Simulation summary

crystal	space group	case	theory	remark	result
ScAl2Si2	#164	(0001) face, 18.5 Å film	r²SCAN	-	average DOS within approximately ±0.2 eV of the Fermi level 0.414 states/eV per atom
kesterite Cu2ZnSnSe4	#82	Mn-on-Sn substitution, 1 in 4	N12	-	computed HOMO-LUMO energy gap ΔE_HL 0.000 eV
MgTaIrZn	F-43m	Ru substituting for Ir, 1 in 8	PET-OMat-S+D3(BJ) (machine-learned potential)	-	energy of substitution 0.94 eV
Ba2Rh	P-3m1	-	GGA-PBEsol	-	Debye temperature Θ_D from the average sound velocity 95.36 K
Nb3Si2	#127	(100) face, 16.8 Å film	HSE	doubtful: it includes the strain energy of another functional's geometry	surface energy 2.70 J/m^2
HfMnPd14	#123	neutral Hf-on-Pd antisite (site 2 of 5), 32-atom cell	optB88-vdW	doubtful: the average over energy may be far from the value at the Fermi level itself, and can even change the other way	average DOS within approximately ±0.4 eV of the Fermi level 0.880 states/eV per atom
BeZnCd2SeTe3	Cm	-	PET-OMAD-S (machine-learned potential)	-	Hill-averaged shear modulus G_H 19.18 GPa; Young's modulus (Voigt–Reuss–Hill average) 50.78 GPa; maximum phonon frequency at Γ (simulation cell) 428.1 1/cm; enthalpy of mixing ΔH_mix from the Cm end members BeZn3SeTe3 and BeCd3SeTe3 5.992 meV per atom; VRH Poisson's ratio 0.324; longitudinal wave velocity of the polycrystalline aggregate 3.605 km/s
HgSrO2	R-3m	-	GGA-PBEsol	-	electron effective mass 0.57 m_0
Ga3AlNP3	#8	-	r²SCAN	-	computed electronic band gap 0.00 eV
Hf2SiAsTe2	-	sheet	TM	doubtful	average DOS within approximately ±0.4 eV of the Fermi level 0.253 states/eV per atom
Ti3WMo2B4	#38	neutral B vacancy (site 1 of 3), 30-atom cell, from the pure elements	OFR2	doubtful: it includes the strain energy of another functional's geometry	formation energy 2.85 eV
TiCr2	Fd-3m	Sb substituting for Ti, 1 in 8	HSE	-	energy of substitution 0.18 eV
HfTiCu	#107	-	GGA-PBEsol	-	lowest ω_opt(Γ) (< 0 if imaginary) 139.5 1/cm
CaZnSbH	R-3m	(11-20) surface, 10.8 Å film	optB88-vdW	-	electron affinity (EA) 3.04 eV
Ba4MgIn	#123	(110) face, 6.0 Å film	r²SCAN	-	mean nearest-neighbour distance 3.527 Å; geometric slab thickness excluding atomic radii 3.231 Å; minimum atomic pair distance r_min 3.479 Å
Ca2Pb4TeSe3S2	#25	-	N12-SX	doubtful: it includes the strain energy of another functional's geometry	enthalpy of mixing ΔH_mix from the Pmmm end members Ca2Pb4Te3Se3 and Ca2Pb4Se3S3 -1.489 meV per atom